Simulation summary

Sc2FeRu5B2 (scandium iron ruthenium boride) [No. 127] / r2SCAN meta-GGA (remark: metallic, and in good metals electrons carry most of the heat) / Pugh's ductility index (B/G) 2.12 / compressional wave velocity 6.52 km/s / v_t 3.50 km/s / average sound speed v_avg 3.91 km/s / θ_Debye 497 K / κ_min 1.4 W/mK